SiO2/Si(110), O atom (bonded to 1 B at 1.36 Å and 1 Si at 1.62 Å with an angle of 130°; bonded to the added B; 5.2 Å into the amorphous SiO2 from the interface) at a Si dangling bond (backed by three O) with B in place of the Si (charge 0; 4.1 Å into the amorphous SiO2 from the interface) in a stack; HSE06 ΔSCF (remark: atoms' shifts narrowly missed their lab check; one small model of the interface); O 1s core-level shift (CLS) referenced to the same atom in the defect-free cell 0.30 eV
a-In-Zn-O (cation ratio In:Zn = 2:1), O atom (of those within 4 Å) whose 1s level changes most at interstitial H (charge -1); r2SCAN ΔSCF (remark: not checked against measurements; a learned potential made the glass; without the cell's charged background, about 0.2 eV higher per unit of positive charge; some sites may ionize in a larger cell; some sites aren't minima in HSE06; some sites include a lasting rearrangement of the glass; most sites probably have a lower form); ΔBE(O 1s) vs. the defect-free film's O mean, avg. of the 10 sites bonded to 3 In + 1 Zn -0.26 eV; ΔE_B(O 1s) relative to the O average in the defect-free film (mean of the 4 sites coordinated to 4 In) -0.11 eV; ΔBE(O 1s) vs. the defect-free film's O mean, avg. of the 3 sites bonded to 1 In + 2 Zn -0.38 eV
a-In-Zn-O (cation ratio In:Zn = 1:2), O atom (neighbours Zn at 2.00 Å (which has 4 O), In at 2.12 Å (5 O), In at 2.17 Å (5 O), In at 2.42 Å (6 O); 2.68 Å from the defect) at an O vacancy (charge +2; the missing O was bonded to 2 In and 2 Zn; nearest metals Zn at 2.2 Å, Zn at 2.7 Å, In at 2.8 Å, In at 3.0 Å and Zn at 3.1 Å); LAK ΔSCF on r2SCAN geometries (remark: not checked against measurements; a learned potential made the glass; without the cell's charged background, about 0.2 eV higher per unit of positive charge); O 1s XPS binding energy shift vs. the mean over O atoms in the defect-free film -0.06 eV
amorphous SiO2 with an orthorhombic Hf0.5Zr0.5O2(100) overlayer, O atom (bonded to 1 H at 0.96 Å, 1 Si at 1.80 Å and 1 Zr at 2.25 Å; bonded to the added H; 0.8 Å into the amorphous SiO2 from the interface) at interstitial H (charge +1; 1.0 Å into the amorphous SiO2 from the interface) in a stack; r2SCAN ΔSCF on HSE06 geometries (remark: atoms' shifts narrowly missed their lab check; one small model of the interface; the alloy is an ordered stand-in; includes this model's interface dipole); O 1s core-level shift from the average line within undefected orthorhombic-phase Hf0.5Zr0.5O2 1.78 eV
amorphous indium gallium zinc oxide with an atomic ratio of In:Ga:Zn = 3:2:1, O atom (neighbours Ga at 1.81 Å (which has 4 O), In at 2.07 Å (5 O), In at 2.13 Å (6 O); 3.73 Å from the defect) at an O vacancy (charge 0; the missing O was bonded to 2 In, 1 Ga and 1 Zn; nearest metals Ga at 1.5 Å, In at 2.1 Å, In at 2.6 Å, Zn at 2.9 Å and Zn at 3.0 Å); LAK ΔSCF on r2SCAN geometries (remark: not checked against measurements; a learned potential made the glass); O 1s XPS binding energy shift vs. the mean over O atoms in the defect-free film -0.19 eV
amorphous HfO2 on an amorphous SiO2 substrate, O atom (bonded to 1 Si at 1.66 Å and 2 Hf at 2.01 to 2.36 Å; 5.2 Å from the defect's centre; 1.1 Å into the amorphous HfO2 from the interface) at an O vacancy with added H (charge +3; 0.9 Å into the amorphous HfO2 from the interface) in a stack; r2SCAN ΔSCF on HSE06 geometries (remark: atoms' shifts narrowly missed their lab check; one small model of the interface; includes a wider rearrangement of the stack; atoms move off their sites; the passivant doesn't stay bonded at the defect); O 1s core-level shift (CLS) referenced to the same atom in the defect-free cell 1.26 eV
adsorbate-free Rh(111), O atom (in C5H7O2; bonded to C, and to 2 Rh of the surface) of the adsorbed product of the step Cu(acac)2 → Cu(acac)* + acac*, adsorbate coverage of 1.01 per nm²; r2SCAN ΔSCF on r2SCAN+rVV10 geometries (remark: not checked against measurements; the product may have lower forms); O 1s BE shift from O with 2 bonded H neighbors in H2O vapor (WF of the adsorbate-free surface added) -4.34 eV; initial-state O 1s binding energy shift (vs. O bound to 2 H in gaseous H2O, work function of the adsorbate-free surface added) 1.60 eV; final-state (FS) term of the O 1s CLS (ref. O bound to 2 H in H2O gas, adsorbate-free surface WF added) -5.94 eV
m-zirconium dioxide, Ga–La complex (Ga_Zr–La_Zr), charge -2, atom: O with 1 Ga at 1.89 Å, 1 Zr at 2.06 Å and 1 La at 2.30 Å, 1.9 Å from the defect; r2SCAN ΔSCF (remark: such values missed their lab check); O 1s binding energy shift with respect to the corresponding site in the pristine bulk -0.78 eV; O 1s core-level binding energy shift relative to the average over O sites in the perfect crystal -1.00 eV; initial-state term of ΔE_B(O 1s) (defective minus perfect crystal, same site) -0.81 eV; final-state relaxation contribution to the O 1s BE shift from the perfect-lattice value at the same site 0.03 eV
SiO2 layer on the 4H-SiC(1-100) surface, O atom (bonded to 2 Si at 1.63 to 1.65 Å with an angle of 124°; 3.1 Å from the defect's centre; 0.3 Å into the amorphous SiO2 from the interface) at interstitial H (charge -1; 1.2 Å into the amorphous SiO2 from the interface) in a stack; PBEsol ΔSCF on HSE06 geometries (remark: atoms' shifts narrowly missed their lab check; one small model of the interface; its carriers may lie in a trap of the stack's own; atoms move off their sites; the H stays a proton, with its electrons on the stack's own atoms); O 1s binding energy shift relative to the average inside the defect-free amorphous SiO2 -1.00 eV; initial-state component of the O 1s binding-energy shift, referenced to the average peak position inside the pristine a-SiO2 -0.28 eV; final-state contribution to the O 1s core-level shift relative to the mean line inside defect-free amorphous SiO2 -0.72 eV
C-type yttria, substitutional Bi on the Y site, charge -2, on the Y site with 6 O at 2.25 to 2.33 Å, atom: O with 3 Y at 2.15 to 2.26 Å and 1 Bi at 2.46 Å, 2.5 Å from the defect; PBEsol ΔSCF on r2SCAN geometries (remark: such values missed their lab check); O 1s core-level shift relative to the perfect crystal -0.94 eV
hexagonal La2O3 (space group P-3m1), Hf on La's site next to interstitial H, charge 0, on the O site with 4 La at 2.37 to 2.45 Å, atom: O with 1 Hf at 2.18 Å and 4 La at 2.67 to 2.79 Å, 2.2 Å from the defect; r2SCAN ΔSCF (remark: such values missed their lab check); O 1s binding energy shift with respect to the corresponding site in the pristine bulk 0.47 eV; O 1s core-level binding energy shift relative to the average over O sites in the perfect crystal 0.21 eV; initial-state term of ΔE_B(O 1s) (defective minus perfect crystal, same site) 0.33 eV; final-state relaxation contribution to the O 1s BE shift from the perfect-lattice value at the same site 0.14 eV
a-In-Ga-O (cation ratio In:Ga = 2:1), O atom (neighbours Ga at 1.98 Å (which has 4 O), Ga at 2.16 Å (6 O), In at 2.19 Å (6 O), In at 2.24 Å (5 O); 2.29 Å from the defect) at an O vacancy holding one H (charge +1; as H on metal; the missing O was bonded to 1 In and 2 Ga; nearest metals Ga at 1.8 Å, Ga at 2.0 Å, In at 2.6 Å, In at 3.3 Å and In at 3.3 Å); LAK ΔSCF on r2SCAN geometries (remark: not checked against measurements; a learned potential made the glass; without the cell's charged background, about 0.2 eV higher per unit of positive charge); O 1s XPS binding energy shift vs. the mean over O atoms in the defect-free film 0.46 eV
SiO2 on polar GaN surfaces, O atom (bonded to 1 Si at 1.59 Å and 1 Ga at 1.80 Å with an angle of 126°; 4.1 Å from the defect's centre; 0.9 Å into the amorphous SiO2 from the interface at the Ga face (0001) of GaN) at an N vacancy with added O (charge 0; spin moment 1 μB; 1.4 Å into the GaN from the interface at the Ga face (0001) of GaN) in a stack; PBEsol ΔSCF on HSE06 geometries (remark: atoms' shifts narrowly missed their lab check; one small model of the interface; the mean of any spin-split line); O 1s core-level shift (CLS) referenced to the same atom in the defect-free cell -0.85 eV
HfO2(001) (monoclinic, aminated, 3.8 bridging NH2 + 3.8 bridging OH per nm²), O atom (bonded to O, and to Hf of the surface; accepting an H bond from N) of intact adsorbed O3, adsorbate coverage of 0.95 per nm²; HSE06 ΔSCF on r2SCAN+rVV10 geometries (remark: not checked against measurements; the surface is metastable, as it has a lower form; at best metastable, as a reacted form is lower; a bond of the surface opens); O 1s binding energy minus that of O bonded to O in gaseous O3 -5.89 eV
non-crystalline HfO2 on top of a single WS2 monolayer, O atom (bonded to 3 Hf at 2.04 to 2.23 Å; 4.4 Å from the defect's centre; 6.6 Å into the amorphous HfO2 from the interface) at an O vacancy (charge +2; 5.2 Å into the amorphous HfO2 from the interface) in a stack; r2SCAN ΔSCF on HSE06+D3(BJ) geometries (remark: atoms' shifts narrowly missed their lab check; one small model of the interface; includes a wider rearrangement of the stack); O 1s core-level shift (CLS) referenced to the same atom in the defect-free cell 0.81 eV
amorphous HfO2 and amorphous SiO2 between TiN(001) electrodes with 1.7 more O per nm², O atom (bonded to 3 Hf at 1.98 to 2.45 Å; 2.7 Å from the defect's centre; 2.6 Å into the amorphous HfO2 from the electrode's outer plane) at a Ti vacancy (in the electrode's outer plane against the amorphous HfO2) in a stack; LAK ΔSCF on r2SCAN geometries (remark: atoms' shifts narrowly missed their lab check; one small model of the interface; the stack has a lower, rebuilt form; the shift's zero is unsure by a few tenths of an eV); O 1s binding energy shift with respect to the average in defect-free amorphous HfO2 at 3–5.5 Å from the metal -0.94 eV